SnSiO4 in P21
functional: PBE+D3(BJ)
average electron effective mass: 0.53 m₀